Simulation summary

crystal  symmetry  functional  result
Na2LiPb  F-43m  DFT-PBEsol  elastic tensor component C44 16.46 GPa; Hill-averaged Poisson ratio 0.303
AlPtMo₃Ti₃  R3  EAM (force field)  elastic tensor component C44 83.10 GPa; Hill-averaged Poisson ratio 0.329; longitudinal wave velocity of the polycrystalline aggregate 5.535 km s⁻¹; polycrystalline shear wave velocity 2.793 km s⁻¹; θ_D^el 363.8 K
Hf2ZrRh  P4/mmm  SevenNet-0 (machine-learned potential)  elastic tensor component C44 3.02 GPa; Hill-averaged Poisson ratio 0.466; longitudinal wave velocity of the polycrystalline aggregate 3.271 km s⁻¹; polycrystalline shear wave velocity 0.821 km s⁻¹; θ_D^el 102.8 K
In₅Ag  P4/mmm  PET-OMAD-S (machine-learned potential)  elastic tensor component C44 5.30 GPa; Hill-averaged Poisson ratio 0.435; longitudinal wave velocity of the polycrystalline aggregate 2.604 km s⁻¹; polycrystalline shear wave velocity 0.882 km s⁻¹; θ_D^el 104.1 K
Ga₂AuTi  P4/mmm  MACE-MPA-0 (machine-learned potential)  elastic tensor component C44 54.72 GPa; Hill-averaged Poisson ratio 0.314; longitudinal wave velocity of the polycrystalline aggregate 4.305 km s⁻¹; polycrystalline shear wave velocity 2.242 km s⁻¹; θ_D^el 295.9 K
Zn₂Si  Fm-3m  DFT (LDA)  elastic tensor component C44 29.66 GPa; Hill-averaged Poisson ratio 0.380; longitudinal wave velocity of the polycrystalline aggregate 4.671 km s⁻¹; polycrystalline shear wave velocity 2.053 km s⁻¹; θ_D^el 274.1 K
Ag2AlBS4  I-4  MACE-MPA-0 (machine-learned potential)  elastic tensor component C44 24.81 GPa; Hill-averaged Poisson ratio 0.359; longitudinal wave velocity of the polycrystalline aggregate 4.962 km s⁻¹; polycrystalline shear wave velocity 2.329 km s⁻¹; θ_D^el 292.4 K
GaAuPd₄P  P4/mmm  DFT-PBEsol  elastic tensor component C44 43.58 GPa; Hill-averaged Poisson ratio 0.371; longitudinal wave velocity of the polycrystalline aggregate 4.679 km s⁻¹; polycrystalline shear wave velocity 2.120 km s⁻¹; θ_D^el 289.1 K
NbZrAg  I4mm  DFT-PBEsol  elastic tensor component C44 53.86 GPa; orientationally averaged unscreened plasma frequency 4.774 eV; in-plane Drude plasma frequency 4.674 eV; Drude ħω_p (c-axis component) 4.970 eV; product of resistivity and electron mean free path, averaged over directions 12.07 10⁻¹⁶ Ω m²; bulk resistivity × MFP, basal plane 11.68 10⁻¹⁶ Ω m²
Mo₂VZr₂  R-3m  PET-MAD-S 1.6 (machine-learned potential)  elastic tensor component C44 44.13 GPa; Hill-averaged Poisson ratio 0.386; longitudinal wave velocity of the polycrystalline aggregate 4.755 km s⁻¹; polycrystalline shear wave velocity 2.052 km s⁻¹; θ_D^el 264.9 K
NiRuCa₂Ge₂  P-4m2  PET-OMat-S (machine-learned potential)  elastic tensor component C44 40.54 GPa; Hill-averaged Poisson ratio 0.239; longitudinal wave velocity of the polycrystalline aggregate 4.605 km s⁻¹; polycrystalline shear wave velocity 2.696 km s⁻¹; θ_D^el 328.0 K
Cd₂AgSc  Fm-3m  DFT (LDA)  elastic tensor component C44 69.52 GPa; Hill-averaged Poisson ratio 0.356